Simulation summary

crystal  space group  system  theory  remark  defect formation energy [eV]
TiPt2Se6  P-3m1  neutral Pt-on-Ti antisite, 36-atom cell, from the pure elements  PBE+D3(BJ)  -  2.7
HfTa$_{2}$C$_{3}$  No. 164  neutral tantalum vacancy (site 1 of 3), supercell size: 48 atoms, reference: pure elements  LDA  doubtful: it includes the strain energy of another functional's geometry  6.4
Mo3WS8  Imm2  neutral Mo interstitial, 24-atom cell, from the pure elements  optB88-vdW  doubtful: it includes the strain energy of another functional's geometry  2.8
1T-NiTe$_{2}$  No. 164  neutral nickel vacancy, 27-atom supercell, Ni-rich conditions  PW91  doubtful: it includes the strain energy of another functional's geometry  0.8
Zr2GeSiO8  I-4  neutral O vacancy (next to 1 Ge), 24-atom cell, from the pure elements  GGA-PBEsol  doubtful: it includes the strain energy of another functional's geometry  3.8
In$_{5}$GaP$_{4}$As$_{2}$  No. 1  neutral arsenic vacancy (next to 4 In), supercell size: 24 atoms, reference: pure elements  MACE-MPA-0 (machine-learned potential)  -  2.0
Ga$_{2}$Se$_{2}$S  No. 1  neutral sulfur vacancy (site 2 of 2), supercell size: 30 atoms, reference: pure elements  PET-OMAD-S (machine-learned potential)  -  2.7
SiC  No. 139  neutral carbon vacancy, Si-rich chemical potentials, 32 atoms per supercell, biaxial ε$_{∥}$ = +2% in (001)  SevenNet-l3i5 (machine-learned potential)  -  0.5
HfSnO4  Cmmm  neutral O vacancy (next to 1 Hf and 2 Sn), 24-atom cell, from the pure elements  MACE-MPA-0 (machine-learned potential)  -  4.6
LiNbO3-type MgSiO$_{3}$  -  neutral magnesium vacancy, supercell size: 40 atoms, reference: pure elements  PBEsol+D3(BJ)  doubtful: it includes the strain energy of another functional's geometry  8.9
wurtzite CdO  No. 186  neutral cadmium vacancy, 36-atom supercell, Cd-rich conditions  PET-OMat-S (machine-learned potential)  -  4.9
CsPbBr$_{3}$  No. 140  neutral bromine vacancy (6-fold site), supercell size: 30 atoms, reference: pure elements  SevenNet-0 (machine-learned potential)  -  1.7
CuPt-ordered GaAlAs$_{2}$  -  neutral arsenic-on-gallium antisite defect, supercell size: 28 atoms, reference: pure elements  GGA-PBE  -  1.9
RuNi  No. 166  neutral nickel-on-ruthenium antisite defect, 32-atom supercell, Ru-rich conditions  r²SCAN  -  -0.7
Ti$_{3}$TaAl$_{8}$  No. 44  neutral titanium vacancy (site 2 of 3), supercell size: 24 atoms, reference: pure elements  GGA-PBEsol  -  2.2
NbMoRu$_{6}$  No. 123  neutral molybdenum vacancy, +2% biaxial (001) strain, 32-atom supercell, elemental reference states  LAK  doubtful: it includes the strain energy of another functional's geometry  2.9
MgHgSeTe  No. 160  neutral selenium vacancy, supercell size: 28 atoms, reference: pure elements  GGA-PBEsol  -  2.3
BaTaS$_{3}$  No. 194  neutral tantalum vacancy, supercell size: 30 atoms, reference: pure elements  GGA-PBE  -  1.9
CoSi2  R-3m  neutral Co-on-Si antisite, under -2.25% of biaxial strain in the (111) plane, 24-atom cell, Si-rich  PET-OMat-S (machine-learned potential)  -  2.1
tuite (Ca$_{3}$P$_{2}$O$_{8}$)  -  neutral calcium vacancy (10-fold site), supercell size: 52 atoms, reference: pure elements  MACE-MPA-0 (machine-learned potential)  -  7.7
Ta$_{2}$Si  No. 225  neutral tantalum vacancy, 24-atom supercell, Si-rich conditions  GGA-PBE  -  1.0
orthorhombic PtSi  No. 62  neutral platinum vacancy, Pt-rich chemical potentials, 32 atoms per supercell, biaxial ε$_{∥}$ = -2% in (001)  GGA-PBE  doubtful: it includes the strain energy of another functional's geometry  1.0
Ti$_{3}$HfCN$_{3}$  No. 160  neutral titanium-on-hafnium antisite defect, supercell size: 32 atoms, reference: pure elements  r²SCAN  -  -0.1
Sc2Ta2Al3  Cmmm  neutral Ta-on-Sc antisite, 28-atom cell, from the pure elements  optB88-vdW  doubtful: it includes the strain energy of another functional's geometry  0.5
GeSi5N8  I-4  neutral Ge-on-Si antisite (site 1 of 2), 56-atom cell, from the pure elements  GGA-PBEsol  -  2.5
hcp Rh  No. 194  neutral hydrogen at an interstitial site, supercell size: 36 atoms, reference: pure elements  RPBE  doubtful: it includes the strain energy of another functional's geometry  0.4
B1 RbCl  -  neutral native chlorine interstitial, 32-atom supercell, Rb-rich conditions  AM05  doubtful: it includes the strain energy of another functional's geometry  5.8
CdZnGe$_{2}$O$_{6}$  No. 146  neutral germanium vacancy (site 2 of 2), supercell size: 40 atoms, reference: pure elements  WC  doubtful: it includes the strain energy of another functional's geometry  10.2
calcite-type GaBO$_{3}$  -  neutral hydrogen at an interstitial site, supercell size: 40 atoms, reference: pure elements  GGA-PBE  doubtful: it includes the strain energy of another functional's geometry  3.4
Mg$_{6}$SbAs$_{3}$  No. 8  neutral oxygen at an interstitial site, supercell size: 30 atoms, reference: pure elements  PBE+D2  doubtful: it includes the strain energy of another functional's geometry  -3.1
TaTiSe$_{4}$  No. 187  neutral selenium vacancy (next to 3 Ta), supercell size: 24 atoms, reference: pure elements  PBE+D3(BJ)  -  2.7
Fe  Fm-3m  neutral Fe interstitial, 27-atom cell, from the pure elements  GGA-PBEsol  doubtful  5.0